Calculated properties

When Ag2Nb (I4/mmm, No. 139) (9 GPa) is calculated with r2SCAN meta-GGA, the density of states within about 0.2 eV of the Fermi energy is 0.631 states/eV per atom and the ⟨vF⟩ is 5.737 10⁵ m/s.